Computed values

1. Sr<sub>2</sub>TaO<sub>4</sub> in No. 139, neutral O monovacancy (next to 1 Ta), 35-atom host supercell: DFT (PBEsol) electronic DOS in a window of about ±0.4 eV centered on the Fermi energy 0.275 states/eV per atom
2. SnSe<sub>3</sub> in No. 11, (100) surface plane, 11.1 Å thick film: PET-MAD-S 1.6 (machine-learned potential) surface energy per unit area 0.13 J/m2
3. Y<sub>2</sub>RuCo in No. 225: DFT (r2SCAN) electronic DOS in a window of about ±0.2 eV centered on the Fermi energy 0.495 states/eV per atom, average v<sub>F</sub> 6.363 10⁵ m/s, Hill-averaged shear modulus G<sub>H</sub> 52.41 GPa, VRH-averaged elastic modulus E 135.4 GPa, second-order elastic constant C<sub>11</sub> 198.8 GPa, second-order elastic constant C<sub>12</sub> 63.36 GPa
4. stannite Ag<sub>2</sub>CdGeSe<sub>4</sub> in No. 121, Mg incorporated on the Ag sublattice, sublattice concentration 1/8: DFT (r2SCAN) a-axis lattice constant 5.939 Å, cell length c 12.10 Å, average bond length at the dopant site (4 nearest neighbors) 2.592 Å, lattice volume change on a per-atom basis 0.799 %
5. TiWB<sub>2</sub> in No. 26, (010) surface plane, 4.5 Å thick film: BLYP electron work function 4.07 eV
6. BaAg2HfSe4 in I222, (001) surface, 8.5 Å film: optB88-vdW ionisation energy 5.63 eV
7. SrFe<sub>2</sub>OSe<sub>2</sub> in No. 59, Ba incorporated on the Sr sublattice, sublattice concentration 1/4: DFT (r2SCAN) (remark: not the ground state) M<sub>tot</sub> per cell 32 Bohr magnetons, maximum local spin moment 3.366 Bohr magnetons
8. Nb<sub>4</sub>AlC<sub>2</sub>P in No. 187: v2-sregTM electronic DOS in a window of about ±0.4 eV centered on the Fermi energy 0.381 states/eV per atom
9. Ca<sub>4</sub>Zn<sub>2</sub>N<sub>2</sub>BiSb in No. 139: LDA (VWN) electronic DOS in a window of about ±0.4 eV centered on the Fermi energy 0.130 states/eV per atom
10. In<sub>6</sub>GaP<sub>4</sub>As<sub>3</sub> in No. 1, neutral In-on-P antisite (site 3 of 4), 28-atom host supercell: DFT (r2SCAN) (remark: doubtful) M<sub>tot</sub> per cell 0.167 Bohr magnetons, maximum local spin moment 0.025 Bohr magnetons
11. Ba<sub>2</sub>V<sub>3</sub>O<sub>9</sub> in No. 4, Ti incorporated on the vanadium sublattice (site 3 of 3), sublattice concentration 1/6: DFT (r2SCAN) M<sub>tot</sub> per cell 1 Bohr magnetons, maximum local spin moment 0.784 Bohr magnetons
12. K<sub>3</sub>Cl<sub>2</sub>I in No. 164, (11-20) surface plane, 6.9 Å thick film: hybrid DFT (HSE06) calculated E<sub>gap</sub> 4.37 eV